- AuCu3-type ThSn<sub>3</sub> (space group Pm-3m): PBEsol longitudinal speed of sound in a polycrystal 3.641 km/s, transverse speed of sound in a polycrystal 1.933 km/s, elastic Debye temperature 217.6 K